Computed values

| compound | space group | functional | result |
|---|---|---|---|
| orthorhombic CuIrZr$_4$ | Cmmm, #65 | DFT-r2SCAN | ρλ figure of merit along the worst transport axis 23.5 ×10⁻¹⁶ Ω m² |
| Pt2Ag4Au3 | P-1 | DFT-r2SCAN | density of states at the Fermi level with spin-orbit coupling 0.33 per eV per atom |
| trigonal OsNiAcO$_6$ | P312, #149 | r²SCAN+U | conduction-band effective mass parallel to the ab plane 3.1 m_e; effective electron mass in the c direction 3.1 m_e |
| tetragonal PtCs$_2$Cl$_4$ | P4/mmm, #123 | r²SCAN+rVV10 | average Bader charge of Cs 0.87 e; average Bader charge of Pt 0.56 e; average Bader charge of Cl -0.57 e |